Simulation summary

subsurface N_i below the stepped Ru(101̄5) surface (least tightly bound of 5 adsorbed N per cell (4.9 per nm²), incorporated at its most favorable site up to 2.15 Å into the slab, with the others kept on the surface) was studied in BEEF-vdW on rescaled rev-vdW-DF2 geometries (remark: the same calculation in rev-vdW-DF2 missed its lab check on pure metals), where its ΔE relative to on-surface N equals 1.23 eV.